Simulation summary

crystal; space group; theory; total magnetic moment per atom [μB per atom]
VCu₂Ni; I4̄m2; DFT-LDA; 0.21